Simulation summary

Calculations on PdSnBi (F4̄3m, No. 216) with r2SCAN+rVV10 yield a per-atom electron population of the occupied Bi(6s) states of 1.8, a centre of gravity of the occupied Bi 6s states with respect to the Fermi energy of -10.93 eV, a per-atom electron population of the occupied Bi(6p) states of 3.0 and a centre of gravity of the occupied Bi 6p states with respect to the Fermi energy of -3.42 eV.
With r2SCAN, we obtain for TaRuGa (P-62m) a per-atom electron population of the occupied Ga(4p) states of 2.3 and a centre of gravity of the occupied Ga 4p states with respect to the Fermi energy of -3.47 eV.
With r2SCAN, we obtain for MgCuSi (P4/nmm) a per-atom electron population of the occupied Cu(3d) states of 9.7, a centre of gravity of the occupied Cu 3d states with respect to the Fermi energy of -3.84 eV, a per-atom electron population of the occupied Si(3p) states of 3.9 and a centre of gravity of the occupied Si 3p states with respect to the Fermi energy of -3.09 eV.
Calculations on AgCoIO₆ (C2, No. 5) with r2SCAN yield a per-atom electron population of the occupied O(2p) states of 4.9 and an occupied O 2p band center relative to the valence band maximum of -3.74 eV.
With r2SCAN+rVV10, we obtain for antimony oxybromide (C2/m, No. 12) a per-atom electron population of the occupied Br(4p) states of 5.4 and an occupied Br 4p band center relative to the valence band maximum of -1.94 eV.
Calculations on NaPd₆InO₈ (Pm3̄, No. 200) with r2SCAN yield a per-atom electron population of the occupied O(2p) states of 4.9 and a centre of gravity of the occupied O 2p states with respect to the Fermi energy of -5.12 eV.
Calculations on MnGe₂F₆ (C2/c, No. 15) with r2SCAN+U+rVV10 yield a per-atom electron population of the occupied Mn(3d) states of 5.1, an occupied Mn 3d band center relative to the valence band maximum of -1.88 eV, a per-atom electron population of the occupied Ge(4s) states of 1.6, an occupied Ge 4s band center relative to the valence band maximum of -4.08 eV, a per-atom electron population of the occupied Ge(4p) states of 1.0 and an occupied Ge 4p band center relative to the valence band maximum of -3.40 eV.
Calculations on ZrRhGe (P6̄2m, No. 189) with r2SCAN yield a per-atom electron population of the occupied Zr(4d) states of 2.9, a centre of gravity of the occupied Zr 4d states with respect to the Fermi energy of -2.90 eV, a per-atom electron population of the occupied Rh(4d) states of 8.3, a centre of gravity of the occupied Rh 4d states with respect to the Fermi energy of -3.31 eV, a per-atom electron population of the occupied Ge(4s) states of 1.4 and a centre of gravity of the occupied Ge 4s states with respect to the Fermi energy of -9.52 eV.
With r2SCAN+rVV10, we obtain for ZrSeS (P3m1, No. 156) a per-atom electron population of the occupied Zr(4d) states of 2.6, a per-atom electron population of the occupied Se(4p) states of 4.5, an occupied Se 4p band center relative to the valence band maximum of -2.14 eV, a per-atom electron population of the occupied S(3p) states of 4.6 and an occupied S 3p band center relative to the valence band maximum of -2.82 eV.
With r2SCAN, we obtain for Ni2RhTe4 (Imma) a per-atom electron population of the occupied Ni(3d) states of 8.9, a centre of gravity of the occupied Ni 3d states with respect to the Fermi energy of -2.19 eV, a per-atom electron population of the occupied Rh(4d) states of 8.3, a centre of gravity of the occupied Rh 4d states with respect to the Fermi energy of -2.96 eV, a per-atom electron population of the occupied Te(5s) states of 1.8 and a centre of gravity of the occupied Te 5s states with respect to the Fermi energy of -11.97 eV.
With r2SCAN, we obtain for Pd₈SiTe₂ (C2/m, No. 12) a per-atom electron population of the occupied Pd(4d) states of 9.3, a centre of gravity of the occupied Pd 4d states with respect to the Fermi energy of -3.03 eV, a per-atom electron population of the occupied Si(3p) states of 2.7, a centre of gravity of the occupied Si 3p states with respect to the Fermi energy of -4.41 eV, a per-atom electron population of the occupied Te(5s) states of 1.7 and a centre of gravity of the occupied Te 5s states with respect to the Fermi energy of -12.81 eV.
Calculations on Fe₂RuZnN (P4/mmm, No. 123) with r2SCAN yield a per-atom electron population of the occupied Fe(3d) states of 6.6, a centre of gravity of the occupied Fe 3d states with respect to the Fermi energy of -2.99 eV, a per-atom electron population of the occupied Ru(4d) states of 7.4, a centre of gravity of the occupied Ru 4d states with respect to the Fermi energy of -2.77 eV, a per-atom electron population of the occupied Zn(3d) states of 10 and a centre of gravity of the occupied Zn 3d states with respect to the Fermi energy of -7.47 eV.